Computed values

In4Ga3P7 (R3m, #160) / DFT-PBEsol / incompressibility 72 GPa